With r²SCAN+rVV10, we obtain for HgWS2 in R3m a net magnetization of 0.00 μB/atom. With r²SCAN, we obtain for Ba4GaAl5WO16 in I-4m2 a net magnetization of 0.00 μB/atom. Calculations on CuGd<sub>2</sub>CsS<sub>4</sub> in Cmcm with r²SCAN+rVV10 yield a net magnetization of 0.00 μB/atom. With r²SCAN+rVV10, we obtain for Y4CoAl3W4O24 in P1 a net magnetization of 0.00 μB/atom. Calculations on iron germanium sulfide in P-42m with r²SCAN yield a net magnetization of 0.00 μB/atom. With r²SCAN, we obtain for Sc<sub>8</sub>N<sub>7</sub> in P-3m1 (remark: the magnetic order is undecided) a net magnetization of 0.04 μB/atom. Calculations on ZrLiSe<sub>2</sub> in Fd-3m with r²SCAN yield a net magnetization of 0.00 μB/atom. With r²SCAN, we obtain for Zn<sub>2</sub>NiSr<sub>2</sub>As<sub>3</sub> in P6<sub>3</sub>/mmc (remark: the magnetic order is undecided) a net magnetization of 0.03 μB/atom. Calculations on GeTa<sub>2</sub>SbS<sub>4</sub> in P-3m1 with vdW-DF3-opt2 yield a net magnetization of 0.00 μB/atom. Calculations on OsAs<sub>2</sub>P<sub>2</sub> in P2<sub>1</sub>/c with r²SCAN+rVV10 yield a net magnetization of 0.00 μB/atom. With r²SCAN, we obtain for BiNbO4 in P2/c a net magnetization of 0.00 μB/atom. Calculations on GaCuSi<sub>2</sub>As<sub>4</sub> in I-42m with HSE06 yield a net magnetization of 0.00 μB/atom. Calculations on CaZn2Ge2 in C2/m with r²SCAN yield a net magnetization of 0.00 μB/atom. Calculations on SnNiNa<sub>2</sub>O<sub>4</sub> in C2/m with r²SCAN+U (remark: the magnetic order is undecided) yield a net magnetization of 0.17 μB/atom. With r²SCAN, we obtain for AuAgK<sub>2</sub>Te<sub>2</sub> in C2/m a net magnetization of 0.00 μB/atom. Calculations on thorium(IV) nitride in I-43d with HSE06 yield a net magnetization of 0.00 μB/atom. Calculations on ordered W<sub>0.5</sub>Mo<sub>0.5</sub>Se<sub>0.5</sub>S<sub>1.5</sub> in P3m1 with r²SCAN+rVV10 yield a net magnetization of 0.00 μB/atom. With LAK, we obtain for scheelite-type yttrium chromate(V) (remark: the magnetic order is undecided) a net magnetization of 0.00 μB/atom. With r²SCAN, we obtain for GeSi8As7 in P2/m a net magnetization of 0.00 μB/atom. With r²SCAN, we obtain for half-Heusler NiLuSb a net magnetization of 0.00 μB/atom. Calculations on ZnBaSiS<sub>4</sub> in Ama2 with r²SCAN+rVV10 yield a net magnetization of 0.00 μB/atom. Calculations on magnesium orthogermanate in Fd-3m with HSE06 yield a net magnetization of 0.00 μB/atom. Calculations on Fe<sub>3</sub>Mn<sub>3</sub>Ge<sub>2</sub> in P-6m2 with r²SCAN yield a net magnetization of 1.34 μB/atom. With HSE06, we obtain for CuIrHf<sub>2</sub>Ge<sub>2</sub> in I-42d a net magnetization of 0.00 μB/atom. Calculations on TiMgLiF<sub>6</sub> in P312 with r²SCAN (remark: the magnetic order is undecided) yield a net magnetization of 0.11 μB/atom. With r²SCAN, we obtain for Mn2BiTe in P-6m2 a net magnetization of 0.00 μB/atom. Calculations on TbInF4 in P3m1 with r²SCAN (remark: 4f moments left out) yield a net magnetization of 0.00 μB/atom. With r²SCAN, we obtain for Zn<sub>6</sub>Au<sub>5</sub>Tb<sub>3</sub> in Immm (remark: 4f moments left out) a net magnetization of 0.00 μB/atom. With HSE06+D3, we obtain for BeSnSb2 in I-42d a net magnetization of 0.00 μB/atom. With r²SCAN, we obtain for MnZnO<sub>3</sub> in R3c a net magnetization of 0.00 μB/atom. With r²SCAN0, we obtain for SnHoF<sub>7</sub> in P2<sub>1</sub> (remark: 4f moments left out) a net magnetization of 0.00 μB/atom. Calculations on CoFeGd in Imma with r²SCAN yield a net magnetization of 1.35 μB/atom.